molecular N2 interstitial defect in amorphous InZnO (In/Zn = 1/3), at the edge of a void, where it stays intact as N2 at net charge 0, one N attached to Zn at 2.27 Å and the other with no metal neighbor, electron chemical potential at the CBM, N2 gas reservoir
functional: HISS
remark: a learned potential made the glass; not checked against measurements; without dispersion; one site in one model
defect formation energy E^f[X^q] for q = 0: 1.50 eV

Σ5 (430)/(100)[001] asymmetric tilt grain boundary in bcc Mo
functional: DFT-PBEsol
remark: the same calculation in r2SCAN missed its lab check
GB energy: 2.110 J m⁻²

amorphous SiO2 with 4.1×10¹⁴ OH/cm², reaction O-H* + Ru(PhEt)(Et-chd) → O-Ru(PhEt)(Et-chd·H)* (Ru(PhEt)(Et-chd) = (1-ethyl-1,4-cyclohexadiene)(ethylbenzene)ruthenium) at a full inhibitor layer of bis(dimethylamino)dimethylsilane (bound by SiMe2(NMe2)2 + H* → SiC4H12N* + C2H7N; 2.1 per nm²), less one molecule per cell,, 10 Pa gas pressure, 1.45 nm² cell
functional: transition-state theory on optB88-vdW//r2SCAN+rVV10
remark: not checked against measurements; a spectator ligand has slipped on or left its metal; one patch of a glass that a learned potential made; the reference layer relaxed to a lower form; the slab has a lower form; with estimated vibrations
Arrhenius parameter E_a for the rate constant from the adsorbed state at 250 °C: 1.80 eV
log10[k(250 °C)/s⁻¹] for the adsorbed precursor state reacting: -4.3
log10(k_rev/s⁻¹) at 250 °C: 6.3
log10 of the forward rate per site in s⁻¹ at 250 °C, ignoring the reverse reaction: -6.7

clean Ru(0001), O atom (bonded to C and Si, and to Ru of the surface) of intact adsorbed SiMe3(OMe), coverage 0.99 × 10¹⁴ cm⁻²
functional: r2SCAN ΔSCF on r2SCAN+rVV10 geometries
remark: not checked against measurements
core-level O 1s binding-energy shift (relative to O bonded to C and Si in gaseous SiMe3(OMe), after adding the adsorbate-free surface's work function): 0.03 eV
initial-state part of the O 1s shift (relative to O bonded to C and Si in gaseous SiMe3(OMe), after adding the adsorbate-free surface's work function): 2.61 eV
final-state (screening) part of the O 1s shift (relative to O bonded to C and Si in gaseous SiMe3(OMe), after adding the adsorbate-free surface's work function): -2.58 eV

the gas-phase reaction Mg(NHtBu)2 → Mg(NH2)(NHtBu) + Me2C=CH2
functional: ωB97M(2)//PBE0-D3(BJ)
remark: not checked against measurements
298 K reaction enthalpy: 65.0 kJ mol⁻¹

vanadium on B's site in free-standing monolayer h-BN
functional: r2SCAN+rVV10
q at E_F = E_VBM + E_g/2: 0.00 e

aqueous-phase [AsO(OH)2]−, three-coordinate pyramidal, singlet
functional: ωB97M-V/SMD//B3LYP-D4 with no outer waters
As charge in Knizia's intrinsic atomic orbital scheme: 1.24 e
IAO charge per coordinated OH group (avg.): -0.54 e
IAO partial charge on the oxo oxygen: -1.17 e
net atomic charge of the most positive H from IAO population analysis: 0.373 e

Co segregant at the Ti-terminated Cu(111)/TiN(111) coincidence interface, one solute atom per 0.66 nm², with TiN strained -2.4% and -2.4% to fit a 4:3 surface-cell match at 30° rotation
functional: DFT-r2SCAN
remark: this method missed its lab check; an idealized interface, with no sites tried inside the TiN; the conductor would break within itself first
solute-induced change in the work of separation per solute atom in the Rice-Wang model, solute on the Cu side after fracture (negative = embrittling): 0.22 eV
solute-induced change in work of separation, with the solute on the Cu side after fracture: 0.05 J m⁻²

wurtzite AlN co-doped with Ca (16.7% of cation sites) and Zr (16.7% of cation sites), zero pressure, single Al32Ca8Zr8N48 SQS realization, lowest switching path found with all atoms free to move independently, 48 f.u.
functional: DFT-r2SCAN
remark: not checked against measurements
polarization switching barrier: 27.7 meV per formula unit

SrZrO3 (perovskite), P-1 film in (110) orientation, strained 0% along both in-plane directions
functional: r2SCAN+rVV10
remark: not checked against measurements
strain energy referenced to the fully relaxed, stress-free cell: 0.6 meV per formula unit
mean in-plane stress (positive for tension): -0.1 GPa

moly disilicide [No. 139], Mo randomly substituted for Si, c = 5.8/100 per lattice site, or 9% relative to Si sites only
functional: DFT-PBEsol
mass per unit volume: 6.68 g/cm³
relative volume difference from the pristine crystal with the same number of sites (uncertain by 0.5 percentage points or more): 2.3 %

the first transition state in the aqueous cleavage of the Si-O bond of Si(CH3)-O at a corner of the cage Si4O6, whose other corners bear H (a cluster model of a low-k organosilicate) by OH⁻, 3 further explicit waters, etchant at 1 mol/L, associative path; at this point: Si-O forms
functional: ωB97M-V/SMD//B3LYP-D4
Wiberg bond order (WBO) of the silicon–oxygen bond to the leaving group: 0.66
intrinsic atomic orbital (IAO) charge on the Si center: 1.78 e
charge of the departing O atom in the intrinsic atomic orbital basis: -1.02 e
Wiberg index of the developing Si···O bond: 0.08

bare monoclinic HfO2(-111), ligand transfer O* + BF3 → O-BF2* + F*, which hands F to a top Hf atom (originally bonded to 6 O), 1.31 nm² cell
functional: r2SCAN+rVV10
remark: the saddle covers only a later part of the step
r(F-Hf) at the TS, bond formed: 1.98 angstrom
r(B-O) at the TS, bond formed: 1.34 angstrom
interatomic B-F distance in the activated complex (bond cleaved by the reaction): 2.21 angstrom
lower bound for the TS imaginary mode (magnitude): 113 cm^-1

otherwise H-covered Si(001)-2×1, strained by −1.5% in its plane, reaction Cl* + H* → HCl(g) (recombinative desorption; both atoms leave one Si atom) with both atoms from the first of two neighbouring top atoms that aren't dimerised (SiH-Cl and SiH-H), 2.29 nm² cell
functional: ωB97M-V//r2SCAN+rVV10
remark: r2SCAN+rVV10 missed its lab check on barriers
energy barrier: 2.93 eV
energy barrier of the reverse surface reaction, from adsorbed products: 0.62 eV

gas-phase reaction Ta(NEt)I3 → Ta(NEt)I2 + I
functional: CCSD(T)//PBE0-D3(BJ)
bond-breaking enthalpy at 298 K: 335.3 kJ mol⁻¹

amorphous phase of In-Ga-Zn-O with 5:1:3 cation stoichiometry, O atom (bonded to 3 In; 2.22 Å from the defect) at an O vacancy (charge +2; the missing O was bonded to 4 In; nearest metals In at 2.2 Å, In at 2.4 Å, In at 2.4 Å, In at 2.4 Å and Zn at 3.6 Å)
functional: DFT-r2SCAN
remark: not checked against measurements; a learned potential made the glass; without the cell's charged background, about 0.2 eV higher per unit of positive charge; with the core hole its sign may differ
initial-state O 1s core-level binding energy shift relative to the O average in the defect-free film: 0.19 eV
change in the atom's initial-state O 1s binding energy on introducing the defect: 0.59 eV

gas-phase TS connecting the reactants CH3CH2OH and Si(CH3)(OSiH3)3 with the products CH4 and Si(OSiH3)3(OCH2CH3), singlet path; second reactant: a molecular model of a methyl; surface modeled: a low-k organosilicate
functional: ωB97X-D3(BJ)
Si-O distance (forming bond): 1.85 angstrom
Si–O Mayer bond order (forming bond): 0.72

amorphous InGaZnO4, O atom (bonded to 2 In and 1 Ga; 3.97 Å from the defect) at interstitial H (charge -1; as H on metal; nearest metals Zn at 1.7 Å, In at 1.8 Å, Zn at 2.8 Å, In at 2.8 Å and Ga at 2.9 Å)
functional: DFT-r2SCAN
remark: such values missed their lab check; a learned potential made the glass; usually not the lowest form at this charge
¹⁷O quadrupole coupling C_Q (eQV_zz/h): 5.80 MHz
EFG tensor asymmetry: 0.34

rhodium monosilicide [No. 198], Rh self-interstitial (Rh_i)
functional: PBEsol + dilute-defect thermodynamics
remark: not checked against measurements
E_f,eff (low T, stoichiometric composition): 4.50 eV

surface reaction CCHCHCHCCH2CH2CHO* + O* ⟶ CCHCHCHCCH2CH2CO* + OH* on the Rh(111) slab
functional: harmonic transition-state theory on r2SCAN+rVV10//rev-vdW-DF2
remark: the same calculation in rev-vdW-DF2 missed its lab check on barriers; the slab's lower magnetic state isn't used
lg(k_f/s⁻¹) at 200 °C, site-normalised, unit coverages: 2.8
lg(k_f/s⁻¹) at 300 °C, site-normalised, unit coverages: 4.6
lg(k_f/s⁻¹) at 400 °C, site-normalised, unit coverages: 6.0
log10(k_rev/s⁻¹) at 300 °C, per site at unit coverages: 0.0

step Ru(C2H5)Cl(CO)3* + H* → RuCl(CO)3* + C2H6* on RuAl(100) with Al termination
functional: rev-vdW-DF2
remark: a much lower path may exist
Ru-C bond length in the transition state (breaking bond): 2.35 angstrom
forming C-H bond distance at the TS: 1.56 angstrom
absolute value of the transition-state imaginary frequency, frozen slab: 854 cm^-1
q_Bader(ads) at the TS: -2.88 e
ΔZPE‡ (forward): -0.03 eV

BaGaGe [P63/mmc], r2SCAN structure
functional: HSE06 + Boltzmann transport with a constant mean free path
remark: the same calculation in r2SCAN missed its lab check; a component's sign depends on the scattering that is assumed
ordinary R_H at 295 K (H ∥ a, low-field limit, negative if electron-like): -1.87 ×10⁻¹⁰ m³/C
ordinary Hall resistivity per unit field ρ_H/B at 295 K for weak B along c (negative for electron-like conduction): -5.05 ×10⁻¹⁰ m³/C
ordinary Hall coefficient R_0 in the weak-field limit at 295 K, averaged over directions (negative for electron-like carriers): -2.93 ×10⁻¹⁰ m³/C

amorphous Al2O3 with 7.2×10¹⁴ OH/cm², reaction O-H* + Ru(cymene)(chd) → O-Ru(cymene)(chd·H)* (Ru(cymene)(chd) = (1,3-cyclohexadiene)(p-cymene)ruthenium), simulation cell cross-section 1.11 nm²
functional: rev-vdW-DF2//r2SCAN+rVV10
remark: r2SCAN+rVV10 missed its lab check on barriers; a lower path may exist; crowded by its periodic images; includes a surface proton's move; one patch of a glass that a learned potential made; the saddle may be that of another motion; the slab has a lower form
activation barrier from the adsorbed state: 1.01 eV

iron–hafnium neutral-atom pair in isolation, lowest electronic state found, unrestricted calculation
functional: scalar-relativistic r2SCAN
expectation value of the total spin-squared operator S² at r = 0.7 Å: 2.00
expectation value of the total spin-squared operator S² at r = 0.8 Å: 0.32
expectation value of the total spin-squared operator S² at r = 0.9 Å: 0.13
expectation value of the total spin-squared operator S² at r = 1 Å: 0.16
expectation value of the total spin-squared operator S² at r = 1.1 Å: 0.22
expectation value of the total spin-squared operator S² at r = 1.2 Å: 0.26

the aqueous equilibrium [Ru(NH3)(H2O)5]³⁺ + NH3 ⇌ [Ru(NH3)2(H2O)4]³⁺ + H2O
functional: ωB97M-V/SMD//B3LYP-D4 with no outer waters
remark: this method missed its lab check; the method's mean absolute error on like measurements is 8.1 log units
log K for binding at 25 °C: 11.5
ΔG°_rxn(25 °C): -65.6 kJ mol⁻¹

GaAs [F-43m], As on Ga's site at the extrinsic stacking fault on (111), charge 0
functional: PBEsol on rescaled r2SCAN geometries (VASP)
remark: not checked against measurements
ΔE_seg (site adjacent to the fault plane, nearest position, negative = segregation favored): -0.111 eV
segregation energy at the lowest-energy site near the fault (negative = bound): -0.111 eV

polar orthorhombic (Pca21) Hf0.5Zr0.5O2 with Ti on 6.25% of the cation sites, (111) film at +1% biaxial strain, one quasi-random Hf15Zr15Ti2O64 cell, uniform polarization reversal through the tetragonal structure
functional: r2SCAN+rVV10
remark: this method missed its lab check; real films switch at far lower fields
E_c (intrinsic, max. path slope, forward): 10.0 MV/cm
homogeneous-switching coercive field from the path's steepest slope, backward: 15.3 MV/cm

decomposition of adsorbed SiI3N(C(CH3)(NCH3))(CH3) to adsorbed SiI2N(C(CH3)(NCH3))(CH3) and adsorbed I over the Co/Si-terminated (100) surface of CoSi
functional: harmonic transition-state theory on RPBE//rev-vdW-DF2
remark: a lower, chelated state may have been missed; the saddle is mainly another motion than the bond's breaking; the reactant is unbound in this method, so this means little
log10 of the forward rate coefficient in s⁻¹ at 200 °C: 13.0
log10 of the forward rate coefficient in s⁻¹ at 300 °C: 13.1
log10 of the forward rate coefficient in s⁻¹ at 400 °C: 13.1

Zr4Al3 [No. 191], Al monovacancy (V_Al)
functional: DFT-r2SCAN
remark: this method missed its lab check on diffusion in compounds
activation energy for migration within the ab plane: 1.19 eV
activation enthalpy of diffusion perpendicular to c, ΔH_f + ΔH_m, at stoichiometry and 300 °C: 3.30 eV

fluorosilicate glass (SiOF) with 7% F (modelled as Si36F8O68), one NO molecule
functional: r2SCAN on r2SCAN+rVV10 geometries
remark: not checked against measurements; the glass is a bond-switching model; the search can miss sites where the gas takes an electron or reacts; in some cells a lower path may be missing
median permeation activation energy E_P (5 cells, maximum along the most favorable pathway through the glass, measured from the free gas): 0.56 eV
5-cell median of the bottleneck energy on the easiest diffusion path through the glass, relative to the most stable site: 0.67 eV

bimolecular gas-phase abstraction step H + ScBr3 → ScBr2 + HBr
functional: transition-state theory with Eckart tunneling on PW6B95-D3(BJ)//ωB97X-D3(BJ)
remark: not checked against measurements; in ωB97M-V at 300 °C it's limited by the products' separation, so only an upper bound; overstated, as the saddle lies below the reactants
decadic logarithm of the reaction rate constant in cm³ per molecule per second at 100 °C in the high-pressure limit: -16.2
decadic logarithm of the reaction rate constant in cm³ per molecule per second at 200 °C in the high-pressure limit: -14.4
decadic logarithm of the reaction rate constant in cm³ per molecule per second at 300 °C in the high-pressure limit: -13.2
decadic logarithm of the reaction rate constant in cm³ per molecule per second at 400 °C in the high-pressure limit: -12.3

H2NSO3⁻ binding to [Ru(H2O)6]³⁺ in water (giving [Ru(H2NSO3)(H2O)5]²⁺ + H2O), ligand, in any protonation state: sulfamate
functional: PBE0-D3(BJ)/SMD//B3LYP-D4 with 12 explicit outer waters
remark: the same calculation in ωB97M-V/SMD missed its lab check; the method's mean absolute error on like measurements is 2.2 log units
log K for binding at 25 °C: 7.3